First-principles data

DD-PBE0 on HSE06 geometries predicts that the V(C)-Ge(Si) associate in 4H-silicon carbide (space group P63mc) (4H crystal, complex on hexagonal (h) silicon and cubic (k) carbon sites, Q = +1, electron spin 1/2, roughly Cs geometry) has a net spin on all the C atoms of 0.30 electrons, a net spin on all the Ge atoms of 0.14 electrons and a net spin on all the Si atoms of 0.56 electrons.